First-principles data

Crystal & Space group & Case & Theory & Result \\
\hline
MgCd2S2Se & Imm2 & (100) surface, 4.1 Å film & DFT-PBEsol & calculated E_g (direct) 2.324 eV \\
Ba2Br2HgO2 & C2/m & (0 1 0) surface, 10.6-Å-thick slab & HISS+SOC & calculated band gap 4.75 eV \\
Cu8Rh & I4/mmm & (1 1 0) surface, 5.4-Å-thick slab & PET-MAD-S 1.6 (machine-learned potential) & specific surface energy 1.78 J/m2 \\
AuNiSn4 & P21/c & (0 1 0) surface, 12.7-Å-thick slab & GAM & WF 4.10 eV \\